First-principles data

When Al(N(CH$_{3}$)$_{2}$)* → Al* + N(CH$_{3}$)$_{2}$* on the Mo(111) surface is calculated with optB88-vdW//rev-vdW-DF2 (remark: the same calculation in rev-vdW-DF2 missed its lab check), the activation barrier from the adsorbed reactant is 0.41 eV.
When the reaction Al(CH3)* → Al* + CH3* on Ru(0001) is calculated with RPBE//rev-vdW-DF2, the activation barrier from the adsorbed reactant is 1.21 eV.
When the cleavage of the N,N'-dimethylacetamidinate ligand from IrO(Me-amd) adsorbed on Ir(111) (both fragments remaining adsorbed) (Me-amd: N,N'-dimethylacetamidinate) is calculated with r2SCAN+rVV10//rev-vdW-DF2 (remark: the same calculation in rev-vdW-DF2 missed its lab check), the activation barrier from the adsorbed reactant is 0.16 eV.
When OH* → H* + O* on Rh(211) is calculated with r2SCAN+rVV10//rev-vdW-DF2 (remark: the same calculation in rev-vdW-DF2 missed its lab check; the slab's lower magnetic state isn't used), the activation barrier from the adsorbed reactant is 0.99 eV.
We ran optB88-vdW//rev-vdW-DF2 on SiI$_{3}$CH$_{3}$* dissociation into SiI$_{2}$CH$_{3}$* and I* on the Si-terminated C49-TiSi$_{2}$(021) surface (a < c < b) (remark: the same calculation in rev-vdW-DF2 missed its lab check) and found that its activation barrier from the adsorbed reactant is 0.05 eV and its energy of the transition state relative to the gas-phase reactant is -0.61 eV.
When the elementary step SiH$_{2}$Cl* + * → SiH$_{2}$* + Cl* on tetragonal MoSi$_{2}$(112) with Si termination is calculated with r2SCAN+rVV10//rev-vdW-DF2 (remark: the same calculation in rev-vdW-DF2 missed its lab check; the saddle is mainly another motion than the bond's breaking), the activation barrier from the adsorbed reactant is 0.79 eV.